We ran DFT (r2SCAN) on HfO2:Ce (Pca2₁, Ce on 6.25% of cation sites) (cell and ions relaxed to zero stress, single Hf30Ce2O64 SQS cell) and found that its mean static k value at fixed strain is 22.9, its ε11^S (static, a = long axis) is 20.2, its clamped static relative permittivity along b is 24.8 and its clamped static relative permittivity along the polar axis c is 23.6. When a substitutional Ag atom in the top layer of W(110) is calculated with rev-vdW-DF2, the Ag z-coordinate relative to the top atoms of the clean slab (positive towards vacuum) is 0.48 angstrom, the Ag offset from the lattice site is 0.48 angstrom, the minimum Ag–W interatomic distance is 2.86 angstrom, the Bader charge on Ag is -0.41 e and the maximum host-atom displacement Δr_max is 0.08 angstrom. When the process e⁻ + TiO(OH)2 → TiO(OH) + OH⁻ (dissociative attachment, gas phase) is calculated with ωB97M-V//ωB97X-D3(BJ) (remark: not checked against measurements), the thermochemical reaction threshold ΔE(0 K) is 3.45 eV. We ran DFT (r2SCAN) on carbon diffusing interstitially in RuSi (ruthenium monosilicide) (space group Pm-3m, no. 221) (remark: not checked against measurements) and found that its activation barrier for 3D migration neglecting zero-point vibrational energy is 1.60 eV and its ZPE-corrected migration barrier for 3D diffusion is 1.57 eV. We ran hybrid DFT (HSE06) on Tc on Si's site in diamond cubic Si (space group Fd-3m) (in its lowest form at each charge) and found that its (0/-1) charge transition level above the VBM at -1.5% hydrostatic volume change is 0.449 eV, its (0/-1) charge transition level above the VBM at +1.5% hydrostatic volume change is 0.477 eV, its thermodynamic transition level 0/-1 above the valence band edge for -2% biaxial strain on (001), in the most stable defect orientation is 0.388 eV, its thermodynamic transition level 0/-1 above the valence band edge for +2% biaxial strain on (001), in the most stable defect orientation is 0.342 eV, its defect level E(0/-1) − Ev in the most stable orientation, uniaxially stressed along [110] to -1% strain is 0.394 eV and its defect level E(0/-1) − Ev in the most stable orientation, uniaxially stressed along [110] to +1% strain is 0.434 eV. When CH3C(CH)N adsorbed on Cu(111) is calculated with rev-vdW-DF2, the adsorbate net charge from Bader charge analysis is -1.01 e, the work function change upon adsorption at one adsorbate per 0.9 nm² is -0.47 eV and the highest harmonic wavenumber of the adsorbate is 3040 cm-1. We ran ωB97M-V//ωB97X-D3(BJ) on Br atom loss from gas-phase FeBr2(CO)⁻ to give FeBr(CO)⁻ (remark: not checked against measurements; spin-contaminated) and found that its dissociation energy (T = 0 K) is 4.03 eV. When a slab model of the orthorhombic Pca21 HfO2 (010) surface (free-standing, 6 cation layers) (polar c axis, 1 × (3 O → 2 N) per 26 Å² cell on each surface) is calculated with r2SCAN+rVV10 (remark: not checked against measurements), the surface stress fxx (x along the 5.04 Å cell edge, tensile > 0) is -1.32 N/m, the surface stress perpendicular to the 5.04 Å cell edge (tensile positive) is 2.30 N/m and the shear surface stress along the 5.04 Å cell edge (absolute value) is 5.37 N/m. We ran transition-state theory on rev-vdW-DF2//r2SCAN+rVV10 on the etch step *ZrF4 + *O + HF(g) + HF(g) → *ZrF4-F + *O-H + HF(g) (HF splitting its H-F bond over ZrF4 and O, with a second HF as the proton's relay) on fluorinated monoclinic ZrO2(-111), with 18.0 F per nm² (at a site with one Zr that starts bonded to O at 1.97, O at 1.99, O at 2.24, F at 2.02, F at 2.07, F at 2.16 and F at 2.36 Å, 1.33 nm² cell) (remark: not checked against measurements; the products lie above the transition state; the surface is metastable, as it has a lower form) and found that its log₁₀ of the surface reaction rate constant k (s⁻¹) from the adsorbed state at 25 °C is -7.0, its log₁₀ of the surface reaction rate constant k (s⁻¹) from the adsorbed state at 250 °C is 1.2 and its log₁₀ of the surface reaction rate constant k (s⁻¹) from the adsorbed state at 600 °C is 5.5. We ran rev-vdW-DF2 on *MoO2Br → *MoOBr + *O over Mo(110) (remark: this method puts whole depositions too far uphill) and found that its ΔE_rxn (species adsorbed separately) is -0.65 eV. When Y-doped wurtzite AlN with Y on 16.7% of cation sites ((0001) thin film under -3% biaxial strain, one quasirandom Al40Y8N48 supercell) is calculated with DFT (r2SCAN) (remark: not checked against measurements), the κ⊥ (static, perpendicular to c, fixed strain) is 8.95 and the c-axis static dielectric constant, strain-clamped is 10.61. When the etch step (*Ge)2GeBr2 + HBr(g) → (*Ge)GeBr3 + *GeH (HBr breaking the Ge-Ge back bond; once the site has reacted with 1 Br2) on Ge(100)-(2×1), with one Br on each dimer atom (1.28 nm² cell) is calculated with HSE06-D3(BJ)//r2SCAN+rVV10 (remark: not checked against measurements; includes the strain of a crowded layer; one ligand starts as a bridge to another atom), the initial-state adsorption energy Ead (negative for binding) is -0.24 eV and the reaction energy E_rxn of product formation at the best site located, referenced to infinitely separated reactants is 0.62 eV.